Within r2SCAN+U, cubic F6 Ni2 Rb1 (Fd-3m) is found to have a nearest neighbours (Ni–F) of 1.92 Å and a nearest neighbours (Rb–F) of 3.06 Å.

trigonal Br6 Np1 Tl1 V1 (P-31c) was studied in r2SCAN+U+rVV10, where its nearest neighbours (V–Br) equals 2.66 Å, its nearest neighbours (Np–Br) equals 2.89 Å and its nearest neighbours (Tl–Br) equals 3.25 Å.

Within r2SCAN meta-GGA, tetragonal Ni4 Pt5 W1 (P4/mmm) is found to have a nearest neighbours (Ni–Pt) of 2.60 Å and a nearest neighbours (W–W) of 2.73 Å.

Within r2SCAN+U, rhombohedral Hg2 Ni1 O6 Te1 (R-3) is found to have a nearest neighbours (Te–O) of 1.94 Å, a nearest neighbours (Ni–O) of 2.10 Å and a nearest neighbours (Hg–O) of 2.23 Å.

Within r2SCAN meta-GGA, rhombohedral Ce1 N2 Pu1 (R-3m) is found to have a nearest neighbours (Pu–N) of 2.50 Å and a nearest neighbours (Ce–N) of 2.51 Å.

BaPu(PO4)2 (C2/m) was studied in r2SCAN+U, where its nearest neighbours (P–O) equals 1.51 Å, its nearest neighbours (Pu–O) equals 2.20 Å and its nearest neighbours (Ba–O) equals 2.77 Å.

La4SiAsTe2 (P2/m) was studied in r2SCAN+rVV10, where its nearest neighbours (La–Si) equals 3.04 Å, its nearest neighbours (La–As) equals 3.07 Å and its nearest neighbours (La–Te) equals 3.27 Å.

Within r2SCAN meta-GGA, tetragonal Gd2 O8 P1 V1 (I-4m2) is found to have a nearest neighbours (P–O) of 1.55 Å, a nearest neighbours (V–O) of 1.70 Å and a nearest neighbours (Gd–O) of 2.30 Å.